DFT results

Within BLYP, a neutral Cd monovacancy (next to 4 Te) in Cd3SeTe2 in P3m1, No. 156 (24-atom host supercell, chemical potentials taken from the elemental phases) (remark: doubtful: it includes the strain energy of another functional's geometry) is found to have a defect formation enthalpy ΔHf of 1.92 eV.
A neutral As monovacancy (site 2 of 2) in Ga3PAs2 in P3m1, No. 156 (in-plane biaxial strain of +0.5%, (0001) orientation (pseudocubic {111}), 24-atom simulation cell, elemental phases as reference) was studied in DFT-r2SCAN (remark: doubtful: it includes the strain energy of another functional's geometry), where its defect formation enthalpy ΔHf equals 3.66 eV.
A neutral Zr vacancy in ZrTiN2 in P3m1 (36-atom cell, from the pure elements) was studied in DFT-PBE, where its defect formation enthalpy ΔHf equals 3.53 eV.
A neutral Te vacancy in a sheet of WTe2 (36-atom cell, Te-rich) was studied in DFT-PBEsol, where its defect formation enthalpy ΔHf equals 2.44 eV.
Within PET-OMat-S (machine-learned potential), a neutral N monovacancy (site 3 of 4) in Sc6InN7 in R-3m, No. 166 (42-atom host supercell, chemical potentials taken from the elemental phases) is found to have a defect formation enthalpy ΔHf of 3.48 eV.
Neutral Li at an interstitial site in α-quartz SiO2 in P3121, No. 152 (in the silicon-rich limit, using a cell of 27 atoms) was studied in MACE-MPA-0 (machine-learned potential), where its defect formation enthalpy ΔHf equals -0.75 eV.
Within PW91, a neutral Sn vacancy (next to 1 Si and 3 Sn) in SiSn in R3m (32-atom cell, Si-rich) (remark: doubtful: it includes the strain energy of another functional's geometry) is found to have a defect formation enthalpy ΔHf of 1.02 eV.
Within PET-MAD-S 1.6 (machine-learned potential), a neutral B vacancy in WB4 in Immm (40-atom cell, W-rich) is found to have a defect formation enthalpy ΔHf of 1.87 eV.